CuLiNaP (100) (Pmn21)
functional: DFT (r2SCAN)
ionisation energy: 3.07 eV

CsNa2VS4 (I-42m), (101) surface
functional: DFT (r2SCAN)
ionisation energy: 4.39 eV

Al7O12Sc (01-18) (R-3)
functional: DFT (r2SCAN)
ionisation energy: 6.22 eV

Ga7In2Te9 (001) (C2/m)
functional: r2SCAN+rVV10
ionisation energy: 5.20 eV

LiSi6N4 (Cc), (010) surface
functional: DFT (r2SCAN)
ionisation energy: 5.07 eV

Ba6Al2Te3O18 (Immm), (110) surface
functional: DFT (r2SCAN)
ionisation energy: 4.64 eV

As2Se3 (arsenic selenide) (C2/m), (100) face
functional: r2SCAN+rVV10
ionisation energy: 5.29 eV

Cs12Ag6Bi5AuCl36 (C2/m), (13-1) surface
functional: DFT (r2SCAN)
ionisation energy: 5.62 eV

CaMgS2 (100) (Fd-3m)
functional: r2SCAN+rVV10
ionisation energy: 5.38 eV

AcNbO4 (010) (Cc)
functional: DFT (r2SCAN)
ionisation energy: 6.49 eV

Ba5F12Tl2 (0001) (R-3m)
functional: r2SCAN+rVV10
ionisation energy: 6.04 eV

LaMoS14Ta3W3 (0001) (P-6)
functional: r2SCAN+rVV10
ionisation energy: 3.22 eV

BaCu2La2O7 (101) (I4/mmm)
functional: DFT (r2SCAN)
ionisation energy: 3.65 eV

stannite CdCu2SiTe4 (001)
functional: r2SCAN+rVV10
ionisation energy: 4.81 eV

BrI3Ta (20-1) (C2/m)
functional: DFT (r2SCAN)
ionisation energy: 5.61 eV

MoO7ReTl (010) (Cmc21)
functional: r2SCAN+U+rVV10
ionisation energy: 7.67 eV